{"compound": "bare Mo(110)", "system": "surface Mo atom (bonded to H and 10 Mo; level with the adsorbate-free surface's top heavy atom; one of 2 alike) beside the adsorbed product of the step AlHMe2 → AlMe2* + H*, coverage 0.89 per nm²", "method": "RPBE ΔSCF on r2SCAN+rVV10 geometries", "remark": "its lab check passed, but had no case like this; the product may have lower forms", "EB(Mo 3d5/2) (EF = 0, calibrated to one experimental line) [eV]": 227.71, "Mo 3d5/2 CLS relative to the substrate component [eV]": -0.19}